Simulation summary

Crystal, Symmetry, Method, Remark, Magnetization M [μ_B/atom]
Ba3(O2)7, Cmmm, DFT-PBEsol, the magnetic order is undecided, 0.00
Zn15PdSn8O32, P-1, r²SCANh, -, 0.00
KInSe, Cmcm, r²SCAN+rVV10, -, 0.00
Nd4O5Se, P-3m1, DFT (r2SCAN), 4f moments left out, 0.00